Computed values

Cu3NCl2I in Pm was studied in TASK, where its electronic DOS in a window of about ±0.2 eV centered on the Fermi energy equals 0.492 states/eV per atom, its spin polarisation in the vicinity of the Fermi level equals -5.92 % and its max. atomic spin moment ms equals 0.395 μ_B.

Within HSE, Ga2AsSb in P4/nmm (remark: doubtful: it includes the strain energy of another functional's geometry) is found to have a heat of formation of 0.01 eV atom⁻¹.

CaHgI2 in R-3m (+3% biaxial strain parallel to (11-20)) was studied in HSE, where its computed electronic band gap equals 4.13 eV.

Within HISS+SOC, Ga3AlAsSb3 in Pmm2 is found to have a computed electronic band gap of 0.94 eV.

TiTaNb2Ge2 in P4mm was studied in r²SCAN+rVV10, where its electronic DOS in a window of about ±0.4 eV centered on the Fermi energy equals 0.459 states/eV per atom.

Within PET-OMAD-S (machine-learned potential), NiPdO2 in I4122 is found to have an incompressibility of 183 GPa.

Within HSE06+D3, Mg2Al2S3Te2 in P-3m1 (at 3 gigapascals) is found to have a V/N of 22.3 A^3/atom.

In2AlGaS2Se2 in Pm was studied in r²SCANh (remark: doubtful: it includes the strain energy of another functional's geometry), where its enthalpy of mixing ΔH_mix from the Pm end members InGaSSe and InAlSSe equals 3.311 meV/atom.

Within SCAN+rVV10, LaTaN2Se in P4mm is found to have an effective mass of electrons of 0.44 m_0.

Within MS0, BaPdSiGe2 in I4mm is found to have an electronic DOS in a window of about ±0.2 eV centered on the Fermi energy of 0.369 states/eV per atom.

CaZn2In in P4/mmm was studied in GAM, where its V/N equals 22.8 A^3/atom.

Sc3CuZn3Si2 in P-62m was studied in PET-MAD-S 1.6 (machine-learned potential) (remark: without LO-TO splitting), where its highest optical phonon frequency at Γ equals 331 cm^-1.